Calculated properties

dissociation of adsorbed CH3CH2I into adsorbed CH2CH2I and H on CO-precovered Ru(0001) (9.8 CO per nm²), 1.02 nm² cell / rev-vdW-DF2 (remark: this method missed its lab check on clean surfaces' barriers; only an estimate, as no saddle converged; the clean surface's value is doubtful; further bonds break past the saddle) / ΔΔE_TS (covered − clean, each vs. gas phase): 1.08 eV
SiCl4* → SiCl3* + Cl* on Si-terminated NiSi2(111) with 5.2 Cl nm⁻² preadsorbed, 1.15 nm² cell / rev-vdW-DF2 (remark: this method missed its lab check on clean surfaces' barriers; it binds differently on the clean surface) / ΔΔE_TS (covered − clean, each vs. gas phase): 0.55 eV
SiH3Cl(ads) → SiH2Cl(ads) + H(ads) on WSi2(112) (tetragonal, Si termination, O precoverage 12.9 nm⁻²), 1.24 nm² cell / RPBE//rev-vdW-DF2 (remark: the surface itself rearranges; may include a further rebuilding of the surface; it binds differently on the clean surface; the clean surface's value is doubtful) / ΔΔE_TS (covered − clean, each vs. gas phase): 1.21 eV
reaction IrCl3* + Si* → IrCl2* + SiCl* on Si-terminated IrSi(011) (axes b < a < c) precovered with 7.6 Si per nm², 1.57 nm² cell / optB88-vdW//rev-vdW-DF2 (remark: the same calculation in rev-vdW-DF2 missed its lab check on clean surfaces' barriers; the surface itself rearranges; the clean surface was searched harder than the layer; the clean surface's value is doubtful) / ΔΔE_TS (covered − clean, each vs. gas phase): -0.79 eV
Si2Cl6(ads) → SiCl2SiCl3(ads) + Cl(ads) on MoSi2(112) (tetragonal, Si termination, I precoverage 4.8 nm⁻²), 1.24 nm² cell / optB88-vdW//rev-vdW-DF2 (remark: the same calculation in rev-vdW-DF2 missed its lab check on clean surfaces' barriers; the barrier may be too high, as the path starts above the reactants' lowest state; the surface itself rearranges; the layer rearranges into a higher form than its reference, and a lower one may exist; the clean surface's value is doubtful; it binds differently on the clean surface) / ΔΔE_TS (covered − clean, each vs. gas phase): 1.81 eV
surface reaction (CH3)3CNH2_ads → CH3C(CH2)(CH3)NH2_ads + H_ads on Mo(110) with 5.3 × 10¹⁴ cm⁻² of preadsorbed Br, 1.12 nm² cell / RPBE//rev-vdW-DF2 (remark: the layer rearranges into a higher form than its reference, and a lower one may exist) / ΔΔE_TS (covered − clean, each vs. gas phase): 1.06 eV
the reaction Si3H8* + Br* → SiH3SiH2SiH2* + HBr* on Si-terminated Mo3Si(110) precovered with 7.4 Br per nm², 1.35 nm² cell / rev-vdW-DF2 (remark: this method missed its lab check on clean surfaces' barriers; the barrier may be too high, as the path starts above the reactants' lowest state; the layer rearranges into a higher form than its reference, and a lower one may exist; it binds differently on the clean surface) / ΔΔE_TS (covered − clean, each vs. gas phase): 3.90 eV
reaction Pt(CH3)3(Cp)* → Pt(CH3)2(Cp)* + CH3* on Si-terminated PtSi(011) (axes b < a < c) precovered with 17.7 Pt per nm², 1.58 nm² cell / RPBE//rev-vdW-DF2 (remark: the barrier may be far too high, as the path may not begin at the reactant's lowest pose; it binds differently on the clean surface) / ΔΔE_TS (covered − clean, each vs. gas phase): 0.42 eV
H loss from adsorbed SiH4 to give SiH3* and H* on the Ni/Si termination of NiSi(111) after preadsorption of 8.6 CO/nm², 1.16 nm² cell / optB88-vdW//rev-vdW-DF2 (remark: the same calculation in rev-vdW-DF2 missed its lab check on clean surfaces' barriers; the surface itself rearranges; the layer rearranges into a higher form than its reference, and a lower one may exist; the barrier may be too low, as DFT didn't follow the whole path; the clean surface's value is doubtful; it binds differently on the clean surface) / ΔΔE_TS (covered − clean, each vs. gas phase): 1.03 eV
chlorine-assisted abstraction HCOOH* + Cl* → HCOO* + HCl* on Ir(111) precovered with 7.8 Cl per nm², 1.03 nm² cell / optB88-vdW//rev-vdW-DF2 (remark: the same calculation in rev-vdW-DF2 missed its lab check on clean surfaces' barriers; the search may have missed a lower arrangement of the layer; it binds differently on the clean surface) / ΔΔE_TS (covered − clean, each vs. gas phase): 1.65 eV
reaction Ru(tmm)(CO)3* → Ru(CH2C(CH)CH2)(CO)3* + H* on Al-terminated RuAl(100) precovered with 14.9 Al per nm², 1.61 nm² cell, tmm: trimethylenemethane / optB88-vdW//rev-vdW-DF2 (remark: the same calculation in rev-vdW-DF2 missed its lab check on clean surfaces' barriers; the surface itself rearranges; the layer is metastable; a lower path, on which other bonds change too, may exist; it binds differently on the clean surface) / ΔΔE_TS (covered − clean, each vs. gas phase): 0.07 eV
boron-assisted abstraction RhCl(PF3)2* + B* → Rh(PF3)2* + BCl* on Rh(211) precovered with 11.2 B per nm², 1.78 nm² cell / optB88-vdW//rev-vdW-DF2 (remark: the same calculation in rev-vdW-DF2 missed its lab check on clean surfaces' barriers; the clean surface was searched harder than the layer; the clean surface's cell may differ in width) / ΔΔE_TS (covered − clean, each vs. gas phase): 0.40 eV